At the r2SCAN+rVV10 level, triclinic C7H8O2S [P-1] shows an E(VB) − E(VB−1) of 0.28 eV.
According to r2SCAN+rVV10, rhombohedral RbLi2AcBr6 [R-3] has an E(VB) − E(VB−1) of 0.00 eV.
According to r2SCAN meta-GGA, orthorhombic LaB2O4F [Pbca] has an E(VB) − E(VB−1) of 0.00 eV.
According to r2SCAN meta-GGA, cubic YAlF6 [Fm-3m] has an E(VB) − E(VB−1) of 0.00 eV.
According to r2SCAN meta-GGA, trigonal YMgCuP2 [P3m1] has an E(VB) − E(VB−1) of 0.00 eV.
According to r2SCAN meta-GGA, zinc-blende GaAs [F-43m] has an E(VB) − E(VB−1) of 0.00 eV.
At the r2SCAN+rVV10 level, trigonal SrMg2BiSb [P3m1] shows an E(VB) − E(VB−1) of 0.00 eV.
According to r2SCAN+rVV10, trigonal NaAgSnCl6 [P-31c] has an E(VB) − E(VB−1) of 0.00 eV.